Computed values

r2SCAN+rVV10 predicts that the Fm-3m CaTe(100)/I-42d AgInSe2(101) interface has a work of separation W_sep of 0.381 J/m^2, a shortest interatomic distance across the interface of 2.72 Å and an interfacial dipole shift of -0.998 eV.
r2SCAN+rVV10 predicts that the Fm-3m Au(110)/C2/c LiTa3O8(110) interface (remark: this method failed a lab check: work of separation) has a work of separation W_sep of 0.479 J/m^2.
r2SCAN+rVV10 gives the Fm-3m Xe(100)/P42/mnm FeGa3(001) interface a work of separation W_sep of 0.161 J/m^2, a shortest interatomic distance across the interface of 3.79 Å and an interfacial dipole shift of -0.295 eV.
r2SCAN+rVV10 gives the Fm-3m Mg2Si(110)/Pm-3m CsBr(110) interface, lattice match 2 a work of separation W_sep of 0.329 J/m^2, a shortest interatomic distance across the interface of 2.62 Å and an interfacial dipole shift of 1.98 eV.
r2SCAN+rVV10 gives the Immm CsO(011)/P-4m2 InGaAs2(112) [zincblende (110)] interface a work of separation W_sep of 0.264 J/m^2, a shortest interatomic distance across the interface of 3.59 Å and an interfacial dipole shift of -2.25 eV.
r2SCAN+rVV10 predicts that the Fm-3m Na2Se(110)/Pm-3m Ca3SnO(110) interface has a work of separation W_sep of 0.784 J/m^2, a shortest interatomic distance across the interface of 2.87 Å and an interfacial dipole shift of 0.237 eV.
r2SCAN+rVV10 predicts that the R-3m B6O(01-12)/R-3c Ga2O3(01-12) interface has a work of separation W_sep of 3.30 J/m^2, a shortest interatomic distance across the interface of 1.45 Å and an interfacial dipole shift of 2.13 eV.
r2SCAN+rVV10 gives the P63mc InN(10-10)/Fm-3m NdN(100) interface a work of separation W_sep of 1.52 J/m^2, a shortest interatomic distance across the interface of 2.29 Å and an interfacial dipole shift of 1.40 eV.
r2SCAN+rVV10 predicts that Pnnm RuP2(001) on Fm-3m HfO2(111) has a work of separation W_sep of 1.24 J/m^2, a shortest interatomic distance across the interface of 1.71 Å and an interfacial dipole shift of 0.776 eV.
r2SCAN+rVV10 gives the Cmcm Y3Ge4(001)/P63mc AlN(11-20) interface (remark: this method failed a lab check: work of separation) a work of separation W_sep of 1.69 J/m^2.
r2SCAN+rVV10 predicts that the P63mc GaN(0001)A/P-3m1 SrMg2N2(0001) interface, lattice match 2 has a work of separation W_sep of 2.32 J/m^2, a shortest interatomic distance across the interface of 2.10 Å and an interfacial dipole shift of 1.28 eV.
r2SCAN+rVV10 gives R-3m MoB2(10-14) on F-43m ZnS(100) (remark: this method failed a lab check: work of separation) a work of separation W_sep of 1.51 J/m^2.
r2SCAN+rVV10 gives P63/mmc MoTe2(0001) on P42/mmc PtS(110), fit 3 a work of separation W_sep of 0.464 J/m^2, a shortest interatomic distance across the interface of 2.66 Å and an interfacial dipole shift of -0.861 eV.
r2SCAN+rVV10 predicts that the Fm-3m BaO(100)/Im-3 IrP3(100) interface has a work of separation W_sep of 1.23 J/m^2, a shortest interatomic distance across the interface of 1.59 Å and an interfacial dipole shift of -2.90 eV.
r2SCAN+rVV10 predicts that P41212 SiO2(101) on P-3m1 Ba5Ta4O15(0001) has a work of separation W_sep of 0.391 J/m^2, a shortest interatomic distance across the interface of 2.51 Å and an interfacial dipole shift of 2.08 eV.
r2SCAN+rVV10 predicts that Fm-3m Ag(111) on I41/amd YPO4(110) (remark: this method failed a lab check: work of separation) has a work of separation W_sep of 0.584 J/m^2.